Calculated properties

Formula & Symmetry & System & Method & Remark & Result \\
\hline
AlTiGeO$_4$(AsO$_4$) & No. 144 & neutral V$_\text{O}$, O-rich & HSE06 & - & defect formation energy 2.92 eV \\
RbCd$_2$AlTe$_4$ & No. 121 & (211) slab & r2SCAN+rVV10 & perhaps lowered by a distortion & γ$_{surf}$ 0.29 J/m2 \\